{"formula": "monoclinic CuNi3", "sg": "C2/m, no. 12", "case": "neutral Ni-site vacancy (V_Ni) (next to 4 Cu and 8 Ni), 36-atom cell", "xc": "r2SCAN", "D(E) averaged from about 0.4 eV below to about 0.4 eV above E_F [states/eV per atom]": 0.970, "spin polarization near the Fermi level [%]": -67.26, "largest atomic spin magnetic moment [Bohr magnetons]": 0.727}
{"formula": "orthorhombic InAu2Mg3", "sg": "Pmc2_1, no. 26", "case": "Sn-for-In substitution (Sn_In), 1 in 4", "xc": "r²SCAN+SOC", "D(E) averaged from about 0.4 eV below to about 0.4 eV above E_F [states/eV per atom]": 0.277}